Ca2IrRhZn4 [Amm2]; DFT-PBEsol; electronic DOS in a window of about ±0.2 eV centered on the Fermi energy: 0.401 states/eV per atom